Computed values

ordered SbCl0.5Br2.5 [Amm2, #38] was studied in PBE (remark: doubtful: it includes the strain energy of another functional's geometry), where its formation energy equals -0.71 eV/atom.